Calculated properties

Within transition-state theory on r2SCAN-D4//PBE0-D3(BJ) with Lindemann falloff, the gas-phase reaction Al(CH3CH(CH3)O)(N(CH3)2)2 → AlH(CH3CH(CH3)O)(N(CH3)2) + CH3NCH2 (remark: the same calculation in ωB97M-V missed its lab check on main-group rates; the saddle lies below the separated products) is found to have a log10(k/s⁻¹) at 300 °C and 100 Pa N2 of -1.5.